We ran DFT (r2SCAN) on Ru self-diffusion along the (11-22)[1-100] symmetric tilt grain boundary in hcp Ru (remark: this method missed its lab check) and found that its formation energy of the Ru vacancy is 2.33 eV and its formation energy of the Ru self-interstitial is 4.47 eV.